single Mo adatom on the Ru(0001) surface whose outermost layer is one-quarter Pt by r2SCAN+rVV10 (remark: not checked against measurements; the program warned about an electronic state; the added element's arrangement is assumed) -> surface migration energy by the hopping mechanism, easiest direction 1.183 eV
single Ru adatom on the Cu(111) surface whose outermost layer is one-quarter Bi by r2SCAN+rVV10 (remark: not checked against measurements; the adatom is metastable, as it's lower once it enters or rearranges the surface; functionals disagree on its spin; the added element's arrangement is assumed) -> surface migration energy by the hopping mechanism, easiest direction 0.628 eV, activation energy for adatom exchange with a surface atom 0.923 eV
single Ru adatom on the Co(0001) surface whose outermost layer is one-quarter Ir by RPBE (remark: not checked against measurements; the added element's arrangement is assumed) -> surface migration energy by the hopping mechanism, easiest direction 0.337 eV
single Cu adatom on the Ta(110) surface whose outermost layer is one-quarter Mo by r2SCAN+rVV10 (remark: not checked against measurements; the program warned about an electronic state; the added element's arrangement is assumed) -> surface migration energy by the hopping mechanism, easiest direction 0.414 eV
a single Mo adatom on Pt(100) by r2SCAN+rVV10 (remark: this method missed its lab check on barriers; the adatom is metastable, as it's lower once it enters or rearranges the surface) -> surface migration energy by the hopping mechanism, easiest direction 1.795 eV, activation energy for adatom exchange with a surface atom 0.210 eV
single Ru adatom on the W(110) surface whose outermost layer is one-quarter Si by RPBE (remark: not checked against measurements; the added element's arrangement is assumed) -> surface migration energy by the hopping mechanism, easiest direction 1.017 eV, activation energy for adatom exchange with a surface atom 0.504 eV
a single W adatom on Rh(100) by r2SCAN+rVV10 (remark: this method missed its lab check on barriers; the adatom is metastable, as it's lower once it enters or rearranges the surface; the program warned about an electronic state) -> surface migration energy by the hopping mechanism, easiest direction 1.645 eV, activation energy for adatom exchange with a surface atom 0.762 eV
single Co adatom on Mo(110) with both in-plane lattice constants reduced by 1.5% by PBEsol (remark: not checked against measurements; functionals disagree on its spin) -> surface migration energy by the hopping mechanism, easiest direction 0.550 eV
Cl_1/α-Al₂O₃(0001) (adatom on the bare support) by HSE06//r2SCAN+rVV10 (remark: the same calculation in r2SCAN+rVV10 missed its lab check on barriers) -> surface migration energy by the hopping mechanism, easiest direction 0.604 eV
individual Co adatom on the bare Ta-terminated (0001) face of θ-phase TaN by rev-vdW-DF2 (remark: the same calculation in r2SCAN+rVV10 missed its lab check on barriers; functionals disagree on its spin) -> surface migration energy by the hopping mechanism, easiest direction 0.338 eV
single Pt adatom on 1L-MoS₂ by HSE06//r2SCAN+rVV10 (remark: the same calculation in r2SCAN+rVV10 missed its lab check on barriers) -> surface migration energy by the hopping mechanism, easiest direction 0.633 eV
single silver adatom on Ag(111) under a 3% biaxial compressive strain by PBEsol (remark: not checked against measurements) -> surface migration energy by the hopping mechanism, easiest direction 0.048 eV
Mo_1 on Zr(0001) by PBEsol (remark: the same calculation in r2SCAN+rVV10 missed its lab check on barriers; a lower route may have been missed; functionals disagree on its spin) -> surface migration energy by the hopping mechanism, easiest direction 0.416 eV
Pt/Pt(1 ML)/Ir(111) with the overlayer pseudomorphic, single adatom by RPBE (remark: not checked against measurements; the added element's arrangement is assumed) -> surface migration energy by the hopping mechanism, easiest direction 0.232 eV
lone W atom adsorbed on Cl-covered Si(100)-2×1 (two Cl per dimer, one on each Si atom) by PBEsol (remark: the same calculation in r2SCAN+rVV10 missed its lab check on barriers; the adatom is metastable, as it's lower once it enters or rearranges the surface; it may sink or react before it hops; it lies within the top layers, so is no ordinary adatom) -> surface migration energy by the hopping mechanism, easiest direction 1.365 eV
a single Ni adatom on Ti(0001) by PBEsol (remark: the same calculation in r2SCAN+rVV10 missed its lab check on barriers; the program warned about an electronic state) -> surface migration energy by the hopping mechanism, easiest direction 0.189 eV
single W adatom on clean TiN(100) by RPBE (remark: the same calculation in r2SCAN+rVV10 missed its lab check on barriers; the program warned about an electronic state) -> surface migration energy by the hopping mechanism, easiest direction 0.589 eV
single Mo adatom on clean InP(110) by HSE06//r2SCAN+rVV10 (remark: the same calculation in r2SCAN+rVV10 missed its lab check on barriers; the adatom is metastable, as it's lower once it enters or rearranges the surface; it may sink or react before it hops; it lies within the top layers, so is no ordinary adatom; functionals disagree on its spin) -> surface migration energy by the hopping mechanism, easiest direction 0.382 eV, hopping barrier in the direction with the second-lowest diffusion barrier 1.054 eV